Computed values

With HSE06, we obtain for CsH$_2$AsO$_3$S (Cm) a calculated lowest direct bandgap of 4.92 eV and a calculated energy gap including spin-orbit interaction of 4.87 eV.
With r2SCAN, we obtain for Fr$_2$RbCuF$_6$ (Fm$\bar{3}$m) an energy above the convex hull of 0.0 meV per atom, a density of 6.03 g/cm3 and a heat of formation with spin-orbit effects included of -2.547 eV/atom.
Calculations on Fe4Rh (R-3m) with r2SCAN yield a reflectivity at 450 nm of 49 %, a reflectivity at 550 nm of 56 %, a reflectivity at 633 nm of 59 % and a reflectivity at 650 nm of 60 %.
Calculations on Zr$_2$Se$_2$S (Immm) with r2SCAN yield a Zr 4d orbital occupancy per atom of 2.9, a Se 4p orbital occupancy per atom of 4.5, an occupied Se 4p band center relative to the Fermi level of -4.17 eV, a S 3p orbital occupancy per atom of 4.6 and an occupied S 3p band center relative to the Fermi level of -4.88 eV.
With r2SCAN+rVV10, we obtain for BaCu$_2$Sb$_4$ (Fddd) a Ba 5p orbital occupancy per atom of 6.0, an occupied Ba 5p band center relative to the Fermi level of -14.52 eV, a Cu 3d orbital occupancy per atom of 9.8, an occupied Cu 3d band center relative to the Fermi level of -3.30 eV, a Sb 5s orbital occupancy per atom of 1.7 and an occupied Sb 5s band center relative to the Fermi level of -9.73 eV.
Calculations on BaCu$_4$Sb$_2$ (R$\bar{3}$m) with r2SCAN yield a CIE L* of 73, a CIELAB red-green coordinate a* of 0.00, a b* coordinate in CIELAB colour space of 0.00 and a metric chroma C*$_{ab}$ of 0.00.
With r2SCAN, we obtain for Mg$_4$Au$_5$Zn (P4/mmm) a mean Bader effective charge Q$_B$ of Mg of 1.62 e, a mean Bader effective charge Q$_B$ of Au of -1.41 e and a mean Bader effective charge Q$_B$ of Zn of 0.56 e.
With r2SCAN+U shifted to the HSE06 gap, we obtain for Li$_5$Fe$_2$(CO$_3$)$_2$(PO$_4$)$_2$ (P1) a calculated optical absorption onset relative to E$_g$ of 2.14 eV, an energy at which direct absorption first reaches 10 per micrometre of 4.22 eV, an α$_{dir}$(589 nm) of 0.096 per μm and an ideal solar cell efficiency for a 0.5 μm thick absorber with direct absorption only of 3.4 %.